{"compound": "SrBe3O4", "space_group": "P-62c", "method": "r2SCAN meta-GGA", "lattice thermal conductivity along a at 600 K by the Boltzmann equation in r2SCAN [W/(m K)]": 5.69, "lattice thermal conductivity along b at 600 K by the Boltzmann equation in r2SCAN [W/(m K)]": 5.69, "lattice thermal conductivity along c at 600 K by the Boltzmann equation in r2SCAN [W/(m K)]": 4.82, "free path beyond which half of the heat is carried at 600 K by the Boltzmann equation in r2SCAN [nm]": 4.1, "mean lattice thermal conductivity with one isotope of each element at 600 K by the Boltzmann equation in r2SCAN [W/(m K)]": 5.40, "share of the heat-carrying phonons' scattering that is by four-phonon collisions at 600 K by the Boltzmann equation in r2SCAN [%]": 13.3}
{"compound": "MgAl10O16", "space_group": "R3m, rhombohedral", "method": "r2SCAN meta-GGA", "lattice thermal conductivity along a at 600 K by the Boltzmann equation in r2SCAN [W/(m K)]": 11.80, "lattice thermal conductivity along b at 600 K by the Boltzmann equation in r2SCAN [W/(m K)]": 11.80, "lattice thermal conductivity along c at 600 K by the Boltzmann equation in r2SCAN [W/(m K)]": 10.66, "free path beyond which half of the heat is carried at 600 K by the Boltzmann equation in r2SCAN [nm]": 38.2, "mean lattice thermal conductivity with one isotope of each element at 600 K by the Boltzmann equation in r2SCAN [W/(m K)]": 11.43, "share of the heat-carrying phonons' scattering that is by four-phonon collisions at 600 K by the Boltzmann equation in r2SCAN [%]": 4.0}
{"compound": "strontium dialuminate (SrAl4O7)", "space_group": "C2/c, monoclinic", "method": "r2SCAN meta-GGA", "lattice thermal conductivity along a at 600 K by the Boltzmann equation in r2SCAN [W/(m K)]": 3.90, "lattice thermal conductivity along b at 600 K by the Boltzmann equation in r2SCAN [W/(m K)]": 3.83, "lattice thermal conductivity along c at 600 K by the Boltzmann equation in r2SCAN [W/(m K)]": 5.87, "free path beyond which half of the heat is carried at 600 K by the Boltzmann equation in r2SCAN [nm]": 18.8, "mean lattice thermal conductivity with one isotope of each element at 600 K by the Boltzmann equation in r2SCAN [W/(m K)]": 4.56, "share of the heat-carrying phonons' scattering that is by four-phonon collisions at 600 K by the Boltzmann equation in r2SCAN [%]": 11.0}
{"compound": "zirconium dioxide (ZrO2)", "space_group": "Pca21, orthorhombic", "method": "r2SCAN meta-GGA", "lattice thermal conductivity along a at 600 K by the Boltzmann equation in r2SCAN [W/(m K)]": 4.39, "lattice thermal conductivity along b at 600 K by the Boltzmann equation in r2SCAN [W/(m K)]": 4.11, "lattice thermal conductivity along c at 600 K by the Boltzmann equation in r2SCAN [W/(m K)]": 5.03, "free path beyond which half of the heat is carried at 600 K by the Boltzmann equation in r2SCAN [nm]": 11.3, "mean lattice thermal conductivity with one isotope of each element at 600 K by the Boltzmann equation in r2SCAN [W/(m K)]": 4.53, "share of the heat-carrying phonons' scattering that is by four-phonon collisions at 600 K by the Boltzmann equation in r2SCAN [%]": 6.0}